* La3AsS2 in I4/mmm: a learned potential, quasi-harmonic to first order, on a structure that the potential relaxed and DFT didn't direction-averaged linear CTE at room temperature (MLIP) 9.3 10⁻⁶/K, linear thermal expansivity α averaged over 300–1000 K with a machine-learned force field 9.7 10⁻⁶/K, thermodynamic Grüneisen parameter at room temperature computed with a machine-learned interatomic potential 1.57, thermal pressure coefficient at room temperature from a machine-learning potential 2.35 MPa/K, axial thermal expansivity along a at room temperature using a machine-learned force field 9.5 10⁻⁶/K, αb (300 K, MLIP) 9.5 10⁻⁶/K
* Ba3Ta5ReO9(PO4)6 in P1: r2SCAN (remark: the magnetic order is undecided) largest site-resolved magnetic moment 0.77 Bohr magnetons, saturation magnetisation μ_0M_s 0.04 T, energy of the lowest non-ferromagnetic order relative to the ferromagnetic state 0.0 meV per magnetic atom
* MnMoN2 in Pbcm: r2SCAN calculated bandgap 0.62 eV
* TiPd4Zn3 in P21/m, (001) surface: PET-MAD, on structures that it relaxed and DFT didn't (remark: on (001), C next to Pd, O to Pd and Zn) MLIP energy of adjacent coadsorbed CO2 fragments (MLIP-relaxed structures) 0.43 eV